Simulation summary

r²SCAN on HSE06 geometries predicts that substitutional C on the O site neighboring substitutional Si on the Al site in α-aluminum(III) oxide (charge +1, spin 1, about C1 symmetry, nucleus: Al with 5 O at 1.83 to 2.03 Å and 1 C at 2.14 Å, 2.14 Å from the atom with the most spin) has a quadrupole coupling eQVzz/h of ²⁷Al of 3.15 MHz and a net spin on the atom (in its Voronoi cell) of 0.034 electrons.

HSE06 predicts that Zn on Al's site next to a vacancy of N in wurtzite AlN (space group P63mc) (charge -1, spin 1/2, about Cs symmetry, nucleus: Al with 4 N at 1.87 to 1.90 Å, 5.9 Å from the atom with the most spin, mean of 2 alike) has a quadrupole coupling eQVzz/h of ²⁷Al of 2.56 MHz, a field-gradient asymmetry η of 0.84, a net spin on the atom (in its Voronoi cell) of 0.007 electrons, a net s spin on the atom (in its PAW sphere) of 0.001 electrons, a net p spin on the atom (in its PAW sphere) of 0.002 electrons and a net d spin on the atom (in its PAW sphere) of 0.001 electrons.